Calculated properties

## amorphous InGaZnO4 of low density (4.75 g/cm³), In atom (bonded to 5 O; 2.78 Å from the defect) at interstitial H (charge -1; as a hydroxyl; nearest metals Zn at 2.3 Å, In at 2.6 Å, In at 2.7 Å, In at 2.8 Å and Ga at 2.9 Å)
HSE06 on r2SCAN geometries results
remark: such values missed their lab check, which had only other elements; a learned potential made the glass; metals trap two of the electrons, and in HSE06 such forms are almost never as stable as charge +1; includes a lasting rearrangement of the glass; the sign means little, as η is near 1
C_Q(¹¹⁵In): -87 MHz